Computed values

## pristine Au(111), ordered monolayer of the carboxylic acid C12H22O2 (R-COOH → RCOO* + ½ H2, R = undec-10-enyl), 5.49 molecules per nm², 2 per cell
r2SCAN+rVV10 on rev-vdW-DF2 geometries results
remark: not checked against measurements; without the herringbone reconstruction
reaction energy per molecule (from the uncoated surface and the gas, negative if favourable): -0.78 eV
work function of the uncoated surface: 5.28 eV

## Ge(100)-(2×1):H with H–Ge–Ge–H dimers, O atom (in OH; bonded to H, and to Ge of the surface) of reacted atomic O (turned into OH (with H from the slab, on Ge)), coverage 0.78 per nm²
r2SCAN ΔSCF on r2SCAN+rVV10 geometries results
remark: not checked against measurements; other products may be lower
core-level O 1s binding-energy shift (relative to O bonded to 2 H in gaseous H2O): -3.95 eV
initial-state part of the O 1s shift (relative to O bonded to 2 H in gaseous H2O): -0.05 eV
final-state (screening) part of the O 1s shift (relative to O bonded to 2 H in gaseous H2O): -3.90 eV

## Br-adsorbed Rh(111) (θ = 16.1 Br/nm², initially adsorbate-free surface), reaction HBr(g) → Br(surface) + 1/2 H2(g), 0.75 nm² cell
rev-vdW-DF2//r2SCAN+rVV10 results
remark: r2SCAN+rVV10 missed its lab check; a rebuilt layer, which a real surface needn't reach; r2SCAN+rVV10's magnetism here may be an artefact
mean reaction energy (from zero up to this coverage): -0.63 eV

## the aqueous oxidation of the In-P bond of In(OH)2(H2O)-PH2 (a cluster model of InP) by H2O2, no further explicit waters, etchant at 1 mol/L, an alternative to the lowest path found, multistep oxidation
LC-ωPBE-D3(BJ)/SMD//B3LYP-D4 results
remark: this method missed its lab check; the vibrations don't confirm a saddle; the metal has fewer neighbors than in many solids, so may react far more easily than its film; the metal may hold too few waters; ωB97M-V's barriers on metals are below measured ones
Gibbs energy barrier at 25 °C (largest rise from the reactants or any minimum reached first): 151.8 kJ/mol

## hydroxyl-terminated β-Ga2O3(010), 5.8 terminal OH and 5.8 bridging OH per nm², reaction OH* + AcOH → OAc* + H2O (surface group's replacement), 1.37 nm² cell
r2SCAN+rVV10 results
remark: not checked against measurements
activation barrier (from the adsorbed state): 0.00 eV
transition-state energy (relative to the separated reactants): -1.37 eV
reverse barrier (from the adsorbed products): 0.00 eV
overall barrier (largest rise from any state to a later one, desorption included): 0.73 eV

## IrCl(CO)3 adsorbed on Ir(111) with a precoverage of 5.8 CH3 nm⁻², 1.03 nm² cell
rev-vdW-DF2 results
remark: an adsorbed state may be short-lived
net Bader charge on the adsorbate: -0.32 e
work function change on adsorption: 0.32 eV
highest harmonic wavenumber of the adsorbate: 2030 cm-1

## amorphous In-Ga oxide (In:Ga = 1:5), Ga atom (neighbours O at 1.90, 1.91, 1.97, 2.00 and 2.03 Å; H at 2.02 Å; nearest metal Ga at 2.81 Å; 1.86 Å from the defect) at an O vacancy holding one H (charge 0; as H on metal; the missing O was bonded to 3 Ga; nearest metals Ga at 1.9 Å, Ga at 1.9 Å, Ga at 2.5 Å, Ga at 3.3 Å and Ga at 3.5 Å)
LAK on r2SCAN geometries results
remark: a learned potential made the glass; this form is never the stable one in HSE06
net s spin on the atom (in its PAW sphere): 0.004 electrons
net p spin on the atom (in its PAW sphere): 0.004 electrons
net d spin on the atom (in its PAW sphere): 0.002 electrons

## baddeleyite (ZrO2), Co at the Zr position (Co_Zr), charge 0, spin 5/2, about C1 symmetry, nucleus: O with 1 Co at 2.06 Å and 3 Zr at 2.13 to 2.24 Å, 2.06 Å from the atom with the most spin
PBEsol on HSE06 geometries results
isotropic ¹⁷O hyperfine coupling a: -10.0 MHz
axial ¹⁷O hyperfine coupling b (A∥ = a + 2b): -2.86 MHz
quadrupole coupling eQVzz/h of ¹⁷O: -2.00 MHz
net spin on the atom (in its Voronoi cell): 0.120 electrons

## hydroxylated anatase TiO2(001), with 4.7 terminal OH per nm², reaction O-H* + SiH2Cl2 → O-SiH2Cl* + HCl (first ligand exchange), 1.28 nm² cell
ωB97M-V//r2SCAN+rVV10 results
remark: not checked against measurements; a more strongly bound state lies off this path
adsorption energy before reaction (negative if bound): -0.46 eV

## amorphous In-Ga-Zn-O (In:Ga:Zn = 10:1:1), In atom (bonded to 5 O at 2.09 to 2.26 Å), defect-free, quenched sample 7
HSE06 on r2SCAN geometries results
remark: such values missed their lab check, which had only other elements; a learned potential made the glass
quadrupole coupling C_Q of ¹¹⁵In: 210 MHz

## NbB2 [P6/mmm], Pd interstitial (Pd_i)
RPBE on r2SCAN geometries results
remark: not checked against measurements; it pushes an atom of B off its site
solution energy (against bulk Pd): 6.67 eV

## the aqueous cleavage of the Si-N bond of Si(OSi(OH)3)(OH)2-NHSiH3 (a cluster model of nitride with silica on it) by HO2⁻ (keeping its O-O bond), 3 further explicit waters, etchant at 1 mol/L, associative path
ωB97M-V/C-PCM//B3LYP-D4 results
remark: this method missed its lab check; the change with temperature is unreliable; ωB97M-V's Si-N barriers are far below those from measured etch rates
log10 of the Eyring rate per bond in s⁻¹ (80 °C, 1 mol/L of etchant): 6.5

## amorphous InGaZnO4 with 6.9 OH per nm², reaction O-SiCl3* + H2O → O-SiCl2(OH)* + HCl (co-reactant's ligand exchange; following O-H* + SiCl4 → O-SiCl3* + HCl; the grafted Si is bonded to one O of the surface), 1.16 nm² cell
transition-state theory on RPBE//r2SCAN+rVV10 results
remark: r2SCAN+rVV10 missed its lab check on barriers; a lower path may exist; one patch of a glass that a learned potential made
log10 of the rate of crossing the barrier in s⁻¹ (from the gas at 1 Torr, per free site, 100 °C): -12.3
log10 of the rate of crossing the barrier in s⁻¹ (from the gas at 1 Torr, per free site, 200 °C): -9.5
log10 of the rate of crossing the barrier in s⁻¹ (from the gas at 1 Torr, per free site, 300 °C): -7.7
log10 of the rate of crossing the barrier in s⁻¹ (from the gas at 1 Torr, per free site, 400 °C): -6.4
log10 of the rate constant of crossing the barrier in s⁻¹ (from the adsorbed state, 100 °C): -4.5
log10 of the rate constant of crossing the barrier in s⁻¹ (from the adsorbed state, 200 °C): -1.0

## bare Ru(0001), band of the skeletal bend at C bonded to O and W (mixed with the skeletal bend at W bonded to four C and four Ru; the higher in wavenumber of 2 such; 2 modes per cell) at the reacting site after the step W(CO)5* → W(CO)4* + CO* (earlier: W(CO)6 dissociates at its bond to CO), 1.0 nm² cell
r2SCAN+rVV10 results
remark: such values missed their lab check in r2SCAN+rVV10; the product may have lower forms
harmonic wavenumber of the band's lowest mode: 502 cm-1
harmonic wavenumber of the band's highest mode: 518 cm-1

## HfO2 [Pca21], La at the Hf position (La_Hf)
DD-RSH-CAM results
remark: less sure for a partly filled d or f shell; a charge may not be stable; the carriers may be the host's own; this method missed its lab check
transition level above valence band (+1/0): 1.30 eV

## 4H-SiC, Au interstitial (Au_i), 4H polytype, charge +1, on the Si site with 4 C at 1.89 to 1.90 Å, atom: Si with 4 C at 1.83 to 1.95 Å, 1 Au at 2.27 Å and 5 Si at 2.41 to 2.56 Å, part of the defect
PBEsol ΔSCF on r2SCAN geometries results
remark: such values missed their lab check; the frozen core may make Si's shifts 10 to 20% too large
core-level Si 2p binding-energy shift (relative to the mean over Si's sites in the perfect crystal): 1.61 eV